Computed values

1. LaRhGa3 in I4mm: DFT (PBEsol) density of states within about 0.2 eV of the Fermi level 0.608 states/eV per atom